Calculated properties

Calculations on C on As's site in Ca3AsN in Pnma with r2SCAN with HSE06 band edges yield an emission width at 300 K (electron capture at charge 0) of 0.37 eV.